Simulation summary

Crystal & Space group & Theory & Shear modulus G [GPa] & Young's modulus [GPa] \\
\hline
AgCd2GaTe4 & I-4 & r²SCAN+rVV10 & 15 & 41 \\
tetragonal LaAg$_{2}$Si$_{2}$ & I4/mmm, tetragonal & GGA-PBEsol & 62 & 155 \\
rhombohedral BaCu$_{4}$P$_{2}$ & R$\bar{3}$m, rhombohedral & r2SCAN meta-GGA & 26 & 73 \\
orthorhombic strontium monosilicide (SrSi) & Pnma, orthorhombic & r2SCAN meta-GGA & 36 & 87 \\
monoclinic MgV$_{47}$N$_{24}$ & Cm, monoclinic & r2SCAN meta-GGA & 148 & 378 \\
tetragonal CdGa$_{2}$SiN$_{4}$ & I$\bar{4}$2m, tetragonal & r2SCAN meta-GGA & 102 & 261 \\
NaCl-type erbium monobismuthide & - & r²SCAN+rVV10 & 40 & 99 \\
Ba2PrGaS5 & Ima2 & r2SCAN meta-GGA & 31 & 78 \\
rhombohedral ordered Sn$_{0.75}$Ge$_{0.25}$Te & R3m, rhombohedral & r²SCAN+rVV10 & 23 & 57 \\
rhombohedral TbSbTe$_{3}$ & R3m, rhombohedral & r²SCAN+rVV10 & 21 & 51 \\
cubic TiFeCoGe & F$\bar{4}$3m, cubic & r2SCAN meta-GGA & 108 & 270 \\
orthorhombic HfMnGe$_{2}$ & Pbam, orthorhombic & r2SCAN meta-GGA & 82 & 198 \\